Simulation summary

crystal & space group & case & theory & result \\
\hline
monoclinic PtS$_{3}$SeSn & Pm & - & evGW@r2SCAN & calculated band gap 1.86 eV \\
tetragonal Al$_{2}$Co$_{3}$Zn & P4/mmm & - & AM05 & calculated band gap 0.00 eV \\
tetragonal As$_{2}$CdMgRb$_{2}$ & P$\bar{4}$m2 & using the K$_{2}$MgCdAs$_{2}$ cell parameters & LDA & calculated band gap 0.44 eV \\
rhombohedral CoF$_{6}$Sr & R$\bar{3}$m & - & PET-OMat-S (machine-learned potential) & volume 12.8 Å³/atom \\
tetragonal Ge$_{2}$LaRu$_{2}$ & I4/mmm & - & r2SCAN & density of states within about 0.2 eV of the Fermi level 0.405 states/eV per atom \\
hexagonal AuC$_{2}$Hf$_{4}$P & P$\bar{6}$m2 & - & PBEsol & formation energy -0.96 eV/atom \\
BaMgCu2 & R-3m & on the lattice of BaMgAu2 & PBEsol & resistivity at 300 K 26.8 μΩ cm \\
tetragonal CaSbSr & I4/mmm & - & optB88-vdW & volume 33.7 Å³/atom \\
cubic CuHfRhSn & F$\bar{4}$3m & - & PBEsol & density 11.86 g/cm³; mean distance to the nearest neighbour 2.763 Å; lattice constant a 6.380 Å; mean distance from the Cu site to its 8 nearest neighbours 2.763 Å \\
tetragonal CGa$_{2}$S & I$\bar{4}$2d & using the Al$_{2}$CS cell parameters & PBEsol & calculated band gap 1.55 eV \\
tetragonal O$_{6}$Sc$_{2}$Sr$_{3}$ & I4/mmm & - & SevenNet-l3i5 (machine-learned potential) & bulk modulus 100 GPa \\
RhAsSe & P213 & - & PBEsol & bulk modulus 152 GPa \\